Calculated properties

crystal & space group & theory & remark & result \\
\hline
Ag1 Al5 Te8 & P$\bar{4}$2m, #111 & r²SCAN+rVV10 & - & formation enthalpy -0.48 eV per atom \\
Bi1 Nd2 Pr3 Pt2 & Pna2$_1$, #33 & r2SCAN meta-GGA & 4f levels left out & computed energy gap 0.00 eV \\